DFT results

According to r²SCAN, the (101) surface of Hf5Mn4Fe (space group P4/mmm) (12.2 Å film) has an E_vac − EF of 3.71 eV.

At the LDA level, the (001) surface plane of Cr-Ru compound CrRu2 (space group C2/m, monoclinic) (6.0 Å thick film) shows an E_vac − EF of 4.99 eV.

At the rVV10 level, a P dopant on a Se site (P_Se) (site 3 of 4) in Hf3VS4Se4 (space group Pm, monoclinic) (doped with 25% phosphorus) shows a DOS near EF (about ±0.4 eV) of 0.296 states/eV per atom, a near-EF spin polarization of 11.00 %, a total spin moment ms of the cell of 0.114 Bohr magnetons and a highest spin moment of any atom of 0.152 Bohr magnetons.

According to PET-OMat-S (machine-learned potential), a neutral Y interstitial in LaY2In6 (space group P6/mmm) (27-atom cell, from the pure elements) has an energy of formation of 2.56 eV.